* α-Al2O3, Os incorporated on the Al sublattice, charge -2, spin 1/2, about C1 symmetry, nucleus: O with 4 Al at 1.84 to 2.01 Å, 3.2 Å from the atom with the most spin: PBEsol on HSE06 geometries (remark: this charge is never the stable one) isotropic hyperfine interaction with the oxygen-17 nucleus -15.7 MHz, anisotropic ¹⁷O hyperfine coupling constant b (A∥ = a + 2b) -0.70 MHz, ¹⁷O CQ 1.91 MHz, net spin within the atom's Voronoi cell 0.008 electrons